Computed values

crystal, space group, system, theory, remark, result
α-aluminum oxide, #167, "vanadium substitutional on aluminum, charge state +2, free-carrier scattering neglected, directionally averaged", r²SCAN + T-matrix and Boltzmann transport, this method missed its lab check on dopants that give free carriers; the defect's scattering is probably a little low, "kL (300 K, defect conc. 1e17 cm⁻³) 39.5 W/m·K; 300 K lattice thermal conductivity at a defect density of 1E18 cm-3 39.4 W/m·K; κL at 300 K with 1 × 10¹⁹ defects/cm³ 38.5 W/m·K; lattice contribution to the thermal conductivity at 300 K with 1 × 10²⁰ defects per cm³ 32.4 W/m·K; lattice thermal conductivity (LTC) with 1 × 10^21 defects/cm^3 at T = 300 K 19.0 W/m·K"
4H-silicon carbide, #186, "Ir_C defect, 4H structure, iridium relaxes away from the quasi-cubic carbon site, net charge -1, 1 × 10^20 defects/cm^3, ignoring scattering by free carriers, mean over all directions", PBEsol (partly with r²SCAN force constants) + T-matrix and Boltzmann transport, "the same calculation in r2SCAN missed its lab check on dopants that give free carriers; from a small supercell, whose images affect the defect strongly", lattice thermal conductivity κL at 300 K in the mass-only approximation for defect scattering 125 W/m·K